First-principles data

Q: What does r²SCAN give for Ti on B's site at the intrinsic stacking fault on (111) in BN (F-43m) (charge +1) (remark: not checked against measurements)?
A: The segregation energy (on the site nearest the fault plane, negative if bound, from the side of the polar fault on which the guest's energy is lower) is -0.468 eV.

Q: What does PBEsol on r2SCAN geometries give for Sb on Rh's site at the top of the slip by 1/6[11-2] on (111) in Rh (Fm-3m) (remark: not checked against measurements)?
A: The segregation energy (on the site nearest the fault plane, negative if bound) is -0.218 eV.

Q: What does RPBE on rescaled rev-vdW-DF2 geometries give for W in place of one Si atom in the top plane of the Si-terminated MnP-type RhSi(011) surface (cell edges b₀ < a₀ < c₀) (remark: the same calculation in rev-vdW-DF2 missed its lab check on pure metals; magnetic, but relaxed without spin; reference state: a whole plane shifted sideways, so it may depend on the slab's size)?
A: The segregation energy (from the like site 4.2 Å deep, negative if this site is favored) is 0.36 eV.

Q: What does PBEsol on r2SCAN geometries give for W-site Bi at the energy barrier top for 1/2[1-11] shear on (110) in cubic tungsten (W) (Im-3m, No. 229) (remark: not checked against measurements)?
A: The segregation energy (on the site nearest the fault plane, negative if bound) is -1.366 eV.

Task: estimate the RPBE on rescaled rev-vdW-DF2 geometries result for Cu in place of one Si atom 2.3 Å below the Mo/Si-terminated tetragonal MoSi2(110) surface (remark: the same calculation in rev-vdW-DF2 missed its lab check on pure metals; reference state: run without spin, though it may be magnetic).
Answer: segregation energy (from the like site 4.5 Å deep, negative if this site is favored) 0.00 eV

Q: What does RPBE on r2SCAN geometries give for Cu solute atom at an Ru lattice site, coherent TB on (10-11), in hexagonal ruthenium metal (Ru) (P6_3/mmc, No. 194) (remark: not checked against measurements)?
A: The segregation energy (on the tighter site in the fault plane, negative if bound) is -0.353 eV.

Q: What does RPBE on rescaled rev-vdW-DF2 geometries give for Al in place of one Ti atom 4.2 Å below the Si-terminated C49-TiSi2(021) surface (axes a < c < b) (remark: the same calculation in rev-vdW-DF2 missed its lab check on pure metals; the real surface would probably be partly covered by its own adatoms; reference state: metastable, as a structure with a displaced host atom lies lower)?
A: The segregation energy (from the like site 4.5 Å deep, negative if this site is favored) is 0.05 eV.

Task: estimate the PBEsol on rescaled r2SCAN geometries (VASP) result for In_Ge at the ESF on the (111) plane in cubic germanium (Ge) (Fd-3m, No. 227) (defect charge of -1) (remark: not checked against measurements).
Answer: segregation energy (on the site nearest the fault plane, negative if bound) 0.009 eV and segregation energy (on the lowest site near the fault, negative if bound) -0.018 eV